Calculated properties

At the HSE06+D3(BJ) level, Zr2PbGeS6Se2 [Cm, No. 8] shows a harmonic average of the effective mass of holes over crystal directions of 0.398 m₀.